{"formula": "amorphous SiO2 with 4.1 OH per nm²", "case": "full inhibitor layer of octylphosphonic acid (bound by OctPO3H2 + OH* → PC8H18O3* + H2O), 1.45 nm² cell, 4.1 molecules per nm²", "xc": "ωB97M-V//r²SCAN+rVV10", "remark": "r2SCAN+rVV10 missed its lab check on layers' densities and losses; one patch of a glass that a learned potential made; the slab has a lower form", "mean reaction energy per molecule [eV]": -0.98, "reaction energy of putting back the most weakly held molecule [eV]": -1.10}
{"formula": "amorphous Al₂O₃ with 7.2 OH/nm²", "case": "full inhibitor layer of tris(dimethylamino)(methyl)silane (bound by SiMe(NMe2)3 + H* → SiC5H15N2* + C2H7N), 1.8 molecules per nm² in a 1.11 nm² surface cell", "xc": "ωB97M-V//r²SCAN+rVV10", "remark": "r2SCAN+rVV10 missed its lab check on layers' densities and losses; one patch of a glass that a learned potential made; the full layer is bonded otherwise than a lone molecule; the slab has a lower form", "mean reaction energy per molecule [eV]": -1.48, "reaction energy of putting back the most weakly held molecule [eV]": -1.46}
{"formula": "clean (110) surface of tungsten", "case": "full inhibitor layer of phenol (bound by phenol → C6H5O* + ½ H2), 2.7 molecules per nm² in a 1.48 nm² surface cell", "xc": "RPBE//r²SCAN+rVV10", "remark": "r2SCAN+rVV10 missed its lab check on layers' densities and losses", "mean reaction energy per molecule [eV]": -0.96, "reaction energy of putting back the most weakly held molecule [eV]": 0.15}
{"formula": "clean (110) surface of molybdenum", "case": "full inhibitor layer of diethyl disulfide (bound by Et2S2 → 2 C2H5S*), 2.6 molecules per nm² in a 1.54 nm² surface cell", "xc": "RPBE//r²SCAN+rVV10", "remark": "r2SCAN+rVV10 missed its lab check on layers' densities and losses", "mean reaction energy per molecule [eV]": -3.14, "reaction energy of putting back the most weakly held molecule [eV]": -1.80}
{"formula": "clean (111) surface of copper", "case": "full inhibitor layer of 1,3-diisopropylimidazol-2-ylidene (bound by IiPr → IiPr*), 1.3 molecules per nm² in a 1.48 nm² surface cell", "xc": "optB88-vdW//r²SCAN+rVV10", "remark": "r2SCAN+rVV10 missed its lab check on layers' densities and losses", "mean reaction energy per molecule [eV]": -2.09, "reaction energy of putting back the most weakly held molecule [eV]": -2.07}
{"formula": "clean (0001) surface of ruthenium", "case": "full inhibitor layer of 1,2,4-triazole (bound by triazole → C2H3N3*), 3.8 molecules per nm² in a 1.57 nm² surface cell", "xc": "r²SCAN+rVV10", "remark": "this method missed its lab check on layers' densities and losses", "mean reaction energy per molecule [eV]": -3.23, "reaction energy of putting back the most weakly held molecule [eV]": -3.27}